| Compound | Space group | Case | Method | Remark | E_vac − E_VBM [eV] |
|---|---|---|---|---|---|
| huntite-type HoAl3(BO3)4 | - | (10-11) surface plane, terminated by O over O and Al, from the bulk band edges | HSE06 | 4f levels left out | 8.9 |
| Ca(NH3)2(BH4)2 | Pbcn | (100) surface, ending in 2 H (out of 3 H) over H, HB (out of NH2B), NH (out of NH2B), H, H (out of 3 H) and Ca, from the bulk band edges | r2SCAN+rVV10 | - | 7.3 |
| Ta2O5 | No. 55 | (021) surface plane, terminated by O over TaO, from the bulk band edges | r2SCAN | - | 9.2 |
| La2Zn2SbAsO2 | No. 99 | (100) surface plane, terminated by LaZnAsO over LaZnSbO, from the bulk band edges | r2SCAN | - | 3.2 |
| K3CaHP2O8 | No. 12 | (100) surface plane, terminated by O over K, from the bulk band edges | r2SCAN | - | 7.1 |
| CsMnF4 | P4/n | (110) surface, ending in F over CsMnF2, from the bulk band edges | r2SCAN+U | - | 6.2 |
| AgPtAsS2 | No. 36 | (100) surface plane, terminated by AgPtAsS2 over AgPtAsS2, from the bulk band edges | HSE06 | - | 5.8 |
| La2SnO2S3 | No. 62 | (011) surface plane, terminated by La over S, from the bulk band edges | HSE06 | - | 5.5 |
| Rb2C2O4 | No. 55 | (010) surface plane, terminated by RbO over C, from the bulk band edges | HSE06 | - | 6.0 |
| Sr2PO3N | No. 62 | (001) surface plane, terminated by Sr over 2 O, from the bulk band edges | HSE06 | - | 3.9 |
| YAB (YAl3(BO3)4) | R32 | (11-23) surface, ending in O over 2 O, from the bulk band edges | HSE06 | - | 8.5 |
| Ca4BiSbO | No. 107 | (101) surface plane, terminated by half a plane of CaO over Ca, from the bulk band edges | HSE06 | - | 3.0 |
| K2NiO2 | I4/mmm | (101) surface, ending in K over O, from the bulk band edges | HSE06 | - | 4.2 |
| δ-SrSiO3 | - | (001) surface plane, terminated by 2 O over O, from the bulk band edges | HSE06 | - | 6.8 |
| ZrNb3O6 | No. 148 | (10-11) surface plane, terminated by O over O and ZrNb, from the bulk band edges | r2SCAN | - | 4.3 |
| Ba3TeS2 | P-3m1 | (10-12) surface, ending in Ba3TeS2 over Ba3TeS2, from the bulk band edges | HSE06 | - | 4.4 |
| MgCd2O3 | No. 36 | (110) surface plane, terminated by MgCdO over O, from the bulk band edges | HSE06 | - | 6.6 |
| Ga7Te10 | R32 | (01-12) surface, ending in 2 Ga over Te, from the bulk band edges | HSE06 | - | 5.1 |
| Si2NCl5 | No. 14 | (011) surface plane, terminated by Cl over Cl, Cl, Cl and Si2Cl, from the bulk band edges | r2SCAN+rVV10 | - | 7.8 |
| Bi2Te2O7 | No. 12 | (001) surface plane, terminated by half a plane of O over Te, from the bulk band edges | HSE06 | - | 5.8 |
| EuBi2O4I | No. 123 | (102) surface plane, terminated by O over O and EuBi2I, from the bulk band edges | HSE06 | - | 6.2 |
| Cd4Te3S | Pmm2 | (010) surface, ending in CdTe over CdS, from the bulk band edges | r2SCAN+rVV10 | - | 5.6 |
| Bi4In2S9 | No. 165 | (0001) surface plane, terminated by Bi over 3 S and Bi, from the bulk band edges | HSE06 | - | 4.9 |
| PbZrO3 | Pbam | (011) surface, ending in O over O and O, from the bulk band edges | HSE06 | - | 6.6 |